Simulation summary

The complex formed by titanium incorporated on the hafnium sublattice and phosphorus incorporated on the silicon sublattice in zircon-type HfSiO4 (charge -2, spin 1/2, about C1 symmetry, nucleus: Ti with 7 O at 2.05 to 2.55 Å, part of the defect and with the most spin) was studied in r2SCAN on HSE06 geometries (remark: transition-metal guests' couplings missed their lab check; much of the isotropic part may be the PAW potential's error; the orbital term is left out, and may be large; in a test radical the isotropic part was over 25% off the all-electron value), where its ⁴⁷Ti Fermi contact term a_iso equals 27.9 MHz.